First-principles data

ωB97M-V//r2SCAN+rVV10 gives the reaction Hf* + 4 F* + 3 NH3(g) → Hf vacancy + HfF(NH2)3(g) + 3 HF(g) at a top Hf atom (originally bonded to already come out onto the surface, 6.3 Å from its site, and has 6 F) on F-terminated m-HfO2(-111) (18.3 F nm⁻²) (after surface restructuring, in a cell of 1.31 nm²) (remark: r2SCAN+rVV10 missed its lab check on which materials etch; the surface has many rebuilt forms, and lower ones may exist; the surface is metastable, as it has a lower form) an overall reaction energy per atom removed of 6.47 eV. ωB97M-V//ωB97X-D3(BJ) gives the reaction Ir(O)H2(g) → IrH2(g) + O(g) (remark: not checked against measurements) a bond dissociation energy at 0 K of 4.42 eV. DFT (PBEsol) gives Ti at an interstitial site (Ti_i) in cubic diamond (C) (uncharged) (remark: from a small supercell, whose images affect the defect strongly) an on-site force constant of Ti (softest direction) of 53.9 eV/Å², an on-site force constant of Ti (intermediate direction) of 53.9 eV/Å² and an on-site force constant of Ti (stiffest direction) of 104 eV/Å². r2SCAN ΔSCF on r2SCAN+rVV10 geometries predicts that a C atom (in C3H9Si; bonded to 3 H and Si; one of 3 alike) of the adsorbed product of the step SiMe3(NMe2) → SiMe3* + NMe2* on bare InP (110) substrate (adsorbate coverage of 0.68 per nm²) (remark: its lab check passed, but had no case like this; the product may have lower forms) has a core-level C 1s binding energy (from the vacuum level of the adsorbate-free surface, calibrated to one measured line) of 288.87 eV. r2SCAN meta-GGA predicts that N on O's site in cubic Sc2O3 in Ia-3 (charge -1, atom: Sc with 1 N at 2.07 Å and 5 O at 2.10 to 2.20 Å, 2.1 Å from the defect) has a Bader charge of Sc (ground state) of 2.01 e and a change in the Bader charge of Sc (from the perfect crystal) of -0.06 e. r2SCAN + Boltzmann transport with a constant relaxation time gives ThSi2-type YSi2 in I41/amd (r2SCAN structure) (remark: this method missed its lab check on Hall coefficients for a constant mean free path) an ordinary weak-field Hall coefficient at 295 K (negative if electron-like) (field along a) of -0.243 ×10⁻¹⁰ m³/C, an ordinary weak-field Hall coefficient at 295 K (negative if electron-like) (field along c) of -3.55 ×10⁻¹⁰ m³/C and an ordinary weak-field Hall coefficient at 295 K (negative if electron-like) (averaged over directions) of -1.34 ×10⁻¹⁰ m³/C. DFT-LDA predicts that antipolar orthorhombic Hf0.5Zr0.5O2 (space group Pbca) with substitutional scandium at 6.25% of cation sites, charge-compensating vacancies at 1.56% of O sites and uncompensated vacancies at another 1.56% of O sites (fully relaxed, single Hf15Zr15Sc2O62 SQS) (remark: not checked against measurements) has a shortest edge of the pseudocubic cell of 4.969 Å, a middle edge of the pseudocubic cell of 5.013 Å and a longest edge of the pseudocubic cell of 5.183 Å. r2SCAN+rVV10//rev-vdW-DF2 gives SiClF3 adspecies on the Si termination of NbSi2(10-12) (remark: the same calculation in rev-vdW-DF2 missed its lab check on binding energies) a harmonic free energy of adsorption at 10 Pa (200 °C) of 0.85 eV, a harmonic free energy of adsorption at 10 Pa (300 °C) of 1.08 eV and a harmonic free energy of adsorption at 10 Pa (400 °C) of 1.30 eV. DFT-LDA gives polar orthorhombic HfO2 (space group 29) with cation-site Ca at 3.12% and compensating O vacancies on 1.56% of the O sublattice (biaxially strained (0%) (001) film, one Hf31CaO63 special quasi-random supercell, monodomain state, direction 1 the long axis and direction 3 the polar axis, with P measured from fluorite) (remark: not checked against measurements) an elastic constant C44 of 91 GPa, an elastic constant C55 of 93 GPa and an elastic constant C66 of 130 GPa. LAK on r2SCAN geometries predicts that an O atom (bonded to 3 Ga at 1.85 to 1.96 Å) (the higher in coupling of 2 such) in Ga2O3 in the amorphous state (quenched structure 2, no defects) (remark: such values missed their lab check; a learned potential made the glass) has a quadrupole coupling C_Q of ¹⁷O of 4.82 MHz. HSE06 on r2SCAN+rVV10 geometries gives layered hexagonal (held flat) GaN with La on 8.33% of the cation sites (clamped to the wurtzite phase's (0001) plane at -1% biaxial strain, one quasi-random Ga44La4N48 cell) (remark: not checked against measurements) an energy relative to the wurtzite film of 523.2 meV per formula unit. r2SCAN-D4//ωB97X-D3(BJ) predicts that the gas-phase reaction CoCp(CO) + C6H5OH → CoH(OC6H5)Cp(CO) (second reactant: a molecular model of a phenolic hydroxyl; surface modeled: an oxidised carbon mask, or a resist) (remark: not checked against measurements) has a reaction enthalpy at 298 K of -24.7 kJ/mol. r2SCAN-D4/SMD//B3LYP-D4 gives the oxidative attack of H2O2 on the Ge–Si bond of the GeH3–SiH3 cluster model of SiGe in water (explicit solvation by 3 extra waters, 1 molar etchant, oxidation in more than one elementary step) (remark: this method missed its lab check) a Gibbs energy of the reactant complex relative to the separated reactants (25 °C) of 25.1 kJ/mol, a Gibbs energy of the intermediate relative to the separated reactants (with the bond whole, 25 °C) of 85.5 kJ/mol, a Gibbs energy of the second transition state relative to the separated reactants (Ge-O forms, Ge-Si breaks, O-O breaks and H transfer, 25 °C) of 89.3 kJ/mol and a Gibbs energy of the product complex relative to the separated reactants (25 °C) of -395.9 kJ/mol. harmonic transition-state theory on optB88-vdW//rev-vdW-DF2 predicts that the reaction Mo((CH3)3CN)2(N(CH3)2)* → Mo((CH3)3CN)(N(CH3)2)* + (CH3)3CN* on Mo(111) (remark: the same calculation in rev-vdW-DF2 missed its lab check on barriers) has a log10 of the forward rate constant in s⁻¹ (200 °C) of 9.8, a log10 of the forward rate constant in s⁻¹ (300 °C) of 10.3, a log10 of the forward rate constant in s⁻¹ (400 °C) of 10.7 and a log10 of the backward rate constant in s⁻¹ (300 °C, per site at unit coverages) of 5.3. ωB97M-V//ωB97X-D3(BJ) predicts that the gas-phase dissociative electron attachment e⁻ + GeH2(OH) → GeH(OH)⁻ + H (remark: not checked against measurements) has a thermochemical threshold energy at 0 K of 1.21 eV. RPBE + harmonic transition-state theory on rescaled r2SCAN geometries and vibrations gives O interstitial migration in Ti2AlC in P6_3/mmc (fast-diffusion direction, parallel to the (001) plane) (remark: not checked against measurements; one saddle of the network is mostly a move of host atoms, with an assumed prefactor; reaching this path from the most stable site may cost more) a log10 of the diffusivity in m²/s (100 °C) of -22.6, a log10 of the diffusivity in m²/s (400 °C) of -15.1, a log10 of the diffusivity in m²/s (800 °C) of -11.6, an activation energy of diffusion (Arrhenius slope at 400 °C) of 1.24 eV and a log10 of the diffusion prefactor D0 in m²/s (400 °C) of -5.8. PBEsol on r2SCAN+rVV10 geometries predicts that the short-circuited Cu/o-Hf0.5Zr0.5O2/Cu heterostructure (polar Pca2_1 phase, all layers (111)-oriented) (single-domain ordered-alloy film of 6 cation layers, abrupt interfaces, fcc-Cu coherently strained to the film, cubic fluorite as the polarization reference) (remark: not checked against measurements; the electrode is strained by up to 5.7%) has an out-of-plane electric field in the film (negative if it opposes the polarization) of -0.8 MV/cm. PBE0-D3(BJ)//ωB97X-D3(BJ) gives gaseous WCp(CO)2⁻ (triplet, anion of: dicarbonyl(cyclopentadienyl)tungsten) (remark: a ground state's spin is unsure) an electronic energy of the singlet relative to the triplet of 0.01 eV. ωB97M-V//ωB97X-D3(BJ) gives the gas-phase dissociation MoF3Cl3⁻ → MoF3Cl2⁻ + Cl (remark: not checked against measurements; unsure, as CCSD(T) disagrees) a dissociation energy at 0 K of 2.56 eV. optB88-vdW//r2SCAN+rVV10 gives the reaction O-[C5H13O2Si]* + MoO2Cl2 → O-MoOCl2(O[C5H13O2Si])* at a full inhibitor layer of trimethoxy(propyl)silane (bound by Si(nPr)(OMe)3 + H* → SiC5H13O2* + CH4O; 2.8 per nm²) on a-SiO2 slab with 4.1 surface OH per nm² (1.45 nm² surface unit cell) (remark: not checked against measurements; one patch of a glass that a learned potential made; the slab has a lower form) a transition-state energy (relative to the separated reactants) of 0.75 eV, an activation barrier (from the adsorbed state) of 1.25 eV and a reaction energy (from the separated reactants to the adsorbed products) of -0.30 eV. DFT (PBEsol) predicts that O replacing N in the TiN(001) / a-HfO2 / TiN(001) stack (at a depth of 4.2 Å into the electrode from interface 1, bonded to 6 Ti, 8.6×10¹³ cm⁻²) (remark: one site in one model; only its sign was checked against measurements) has a shift of the electron barrier (positive if the effective work function rises) of 0.00 eV. rev-vdW-DF2//r2SCAN+rVV10 gives the removal of one surface atom as GeH(g) on initially bare Si0.5Ge0.5(100), with buckled dimers (p(2×2)), after adsorbing 0.8 HF per nm² (surface unit cell of 1.23 nm²) (remark: not checked against measurements; an upper bound; one random arrangement of the alloy) a removal energy (at the easiest site found, with any ligands taken from the surface) of 4.88 eV. optB88-vdW//rev-vdW-DF2 predicts that the reaction SiHF* → SiH* + F* on Si-terminated hexagonal MoSi2(10-11) (remark: not checked against measurements) has a reaction energy (each species adsorbed separately) of -0.09 eV. DFT (PBEsol) gives SrNiSn3 in I4mm (r2SCAN-relaxed structure) a mean Fermi velocity of 7.04 ×10⁵ m/s. r2SCAN meta-GGA gives polar orthorhombic ZrO2 (space group 29) with cation-site Gd at 6.25% and compensating O vacancies on 1.56% of the O sublattice (biaxially strained (0%) (111) film, one Zr30Gd2O63 special quasi-random supercell, monodomain state, direction 1 the long axis and direction 3 the polar axis, with P measured from fluorite) (remark: not checked against measurements) a piezoelectric constant e33 of -0.88 C/m², a piezoelectric constant e31 of -1.07 C/m², a piezoelectric constant e32 of -1.57 C/m², a piezoelectric constant e15 of -0.09 C/m² and a piezoelectric constant e24 of 0.85 C/m². HSE06+rVV10 on r2SCAN+rVV10 geometries gives one Cr atom on free-standing pristine monolayer h-BN, at 6% biaxial tension (remark: the same calculation in r2SCAN+rVV10 missed its lab check) a binding energy (at its deepest site, against the free atom, positive if bound) of 0.24 eV and an energy relative to the free atom (at the transition state for passing through) of 4.06 eV. harmonic transition-state theory on r2SCAN+rVV10//rev-vdW-DF2 predicts that Ta(CH3O)2(NH)* → Ta(CH3O)2N* + H* on the N-terminated ε-TaN(10-11) surface (remark: the same calculation in rev-vdW-DF2 missed its lab check on barriers) has a log10 of the forward rate constant in s⁻¹ (200 °C) of 3.4, a log10 of the forward rate constant in s⁻¹ (300 °C) of 5.1, a log10 of the forward rate constant in s⁻¹ (400 °C) of 6.3 and a log10 of the backward rate constant in s⁻¹ (300 °C, per site at unit coverages) of -2.1. rev-vdW-DF2 gives the reaction Pt(acac)* → Pt* + acac* on Pt(111) (acac: acetylacetonate) (remark: this method puts whole depositions too far uphill) a reaction energy (each species adsorbed separately) of 0.57 eV. r2SCAN-D4//ωB97X-D3(BJ) gives gaseous IrCp(N2) (name: (cyclopentadienyl)(dinitrogen)iridium) (remark: not checked against measurements) a vertical ionization energy of 6.99 eV, an adiabatic ionization energy of 6.88 eV, a vertical electron affinity of 1.02 eV, an adiabatic electron affinity of 1.36 eV and an anion vertical detachment energy of 1.37 eV. HSE06 hybrid DFT gives a Si3≡C• dangling bond near the SiO2/4H-SiC polar-face interfaces, model 2 (d = 1.0 Å into 4H-SiC, interface 2: SiO2/C-face 4H-SiC(000-1)) (remark: one site in one model; this method failed its lab check) an effective correlation energy U (charge 0) of 1.85 eV. r2SCAN+rVV10 predicts that a shorted FeCAP made of (001)-oriented Pca21 Hf0.5Zr0.5O2 and W(110) electrodes (8 cation planes thick, ordered alloy, bcc W strained to fit the film, abrupt single-domain model, polarization counted from cubic fluorite, with 1/2 N added for each outermost cation at its top interface, at the top electrode) (remark: this method missed its lab check; includes any change in the interface's bonding) has a change in the electron barrier on polarization switching (pointing away from the electrode minus toward it) of -0.04 eV, a change in the electron barrier on polarization switching (pointing away from the electrode minus toward it, scaled to a thick film) of -0.04 eV and an effective screening length of -0.003 Å. B2GP-PLYP-D3(BJ)//ωB97X-D3(BJ) gives the gas-phase dissociative ionization e⁻ + BF(OH)2 → BF(OH) + OH⁺ + 2 e⁻ (remark: not checked against measurements) a thermochemical threshold energy at 0 K of 19.21 eV.